First-principles data

DFT (r2SCAN) run on ordered W0.5Mo0.5Te2, free-standing 2D crystal, -0.8% biaxial strain in its plane finished: calculated band gap = 1.19 eV
GLLB-SC run on Li8SiGeO8 (Amm2), +0.8% uniaxial strain along [010] finished: calculated band gap = 7.88 eV
HSE06@PBE run on ordered Ba0.5Sr0.5HfO3 (P4/mmm) finished: calculated band gap = 5.44 eV
DFT-PBEsol run on HfO5W (Pm), +2% biaxial strain in the (001) plane, other dimensions held finished: calculated band gap = 0.43 eV
GW (G0W0 from PBEsol) run on ordered Sc0.5Al0.5N (P3m1) finished: calculated band gap = 4.27 eV
HSE06@PBE run on ordered Hf0.5Zr0.5Cl4 (P2), -1% biaxial strain in the (100) plane finished: calculated band gap = 5.18 eV
hybrid DFT (HSE06) run on Cu3SSe3Ta (R3m) finished: calculated band gap = 2.47 eV
DFT-PBEsol run on Li8O6Zr (R-3) finished: calculated band gap = 4.96 eV